Simulation summary

Crystal & Functional & Radius of the largest interstitial hole, to the nearest nucleus [Å] \\
\hline
Σ11 (332)[1-10] symmetric tilt grain boundary in CsCl-type RuAl & r2SCAN & 2.01 \\
asymmetric 52.2° grain boundary (5 -11 3)/(-5 -9 7) (Σ31) in bcc W & r2SCAN & 2.26 \\
Σ5 (001) twist grain boundary in fcc Ir & r2SCAN & 2.02 \\
the Σ19 (116)[1-10] symmetric tilt grain boundary in bcc Nb & r2SCAN & 2.14 \\